DFT results

Compound  Symmetry  Case  Functional  Strain energy per atom [meV/atom]  Longitudinal stress in uniaxial tension (+) or compression (−) [GPa]
tetragonal barium tin titanium oxide Ba3SnTi2O9  P4/mmm  -0.8% uniaxial strain along [001]  PBE  0.664  -1.829
hexagonal MoSSe  P-6m2  -2.4% uniaxial strain along [1-100], other dimensions held  CHGNet 0.3.0+D3(BJ) (machine-learned potential)  6.337  -4.896